AK13 gives K3Ag2AuF6 (potassium silver gold fluoride) [C2/m, No. 12] a mean electronic relative permittivity of 2.249 and a long-wavelength refractive index (mean over directions) of 1.500.
DFT (PBEsol) gives Ge2SnN4 [R3m, No. 160] (remark: doubtful) a mean electronic relative permittivity of 7.670, a mean lattice thermal conductivity at 300 K of 22.67 W/(m K), a lattice thermal conductivity across the c axis at 300 K of 21.64 W/(m K), a lattice thermal conductivity along the c axis at 300 K of 24.74 W/(m K), a mean lattice thermal conductivity at 300 K with a single isotope of each element of 23.55 W/(m K) and a long-wavelength refractive index (mean over directions) of 2.769.
HLE16 gives Ag2MgSiS3Se [Cm, No. 8] a mean electronic relative permittivity of 4.256 and a long-wavelength refractive index (mean over directions) of 2.063.
r2SCAN+D3(BJ) gives AgAlGeSeS3 [P1, No. 1] a mean electronic relative permittivity of 5.947 and a long-wavelength refractive index (mean over directions) of 2.439.
DFT (PBEsol) predicts that BaSrO4 [Cmmm] has a mean electronic relative permittivity of 3.530 and a long-wavelength refractive index (mean over directions) of 1.879.
r2SCAN meta-GGA predicts that BaSn2O3 (barium tin oxide) [C2/c, No. 15] has a mean electronic relative permittivity of 5.399 and a long-wavelength refractive index (mean over directions) of 2.324.
DFT (PBEsol) predicts that RaO (radium oxide) [P63/mmc, No. 194] has a mean electronic relative permittivity of 4.922, a long-wavelength refractive index (mean over directions) of 2.219 and a birefringence (extraordinary less ordinary index) of 0.026.
r2SCAN meta-GGA gives Mg2Cd2Zn2Se5S [C2, No. 5] a mean electronic relative permittivity of 5.485 and a long-wavelength refractive index (mean over directions) of 2.342.
r2SCAN meta-GGA predicts that Rb2I2Br3Cl [R3m, No. 160] has a mean electronic relative permittivity of 3.453, a long-wavelength refractive index (mean over directions) of 1.858 and a birefringence (extraordinary less ordinary index) of 0.583.
r2SCAN meta-GGA predicts that CuGaC4P3N [R3m, No. 160] has a mean electronic relative permittivity of 3.284, a long-wavelength refractive index (mean over directions) of 1.812 and a birefringence (extraordinary less ordinary index) of -0.237.
DFT (PBEsol) gives Mg2Zn3S2Te3 [Imm2, No. 44] (remark: doubtful) a mean electronic relative permittivity of 6.906 and a long-wavelength refractive index (mean over directions) of 2.628.
r2SCAN meta-GGA gives NaHCl2 [Pnnm] a mean electronic relative permittivity of 2.434 and a long-wavelength refractive index (mean over directions) of 1.560.